DFT results

[DFT (r2SCAN)] orthorhombic In9Ni4Tb11 (space group Cmmm): K_0 = 71 GPa
[r2SCAN+rVV10] rhombohedral Ge3Se4 (space group R-3m): calculated density = 5.71 g/cc, E_compound − E_competing phases = 69 meV per atom, cohesive energy = 3.48 eV per atom, total density of states (TDOS) at E_F = 0.40 per eV per atom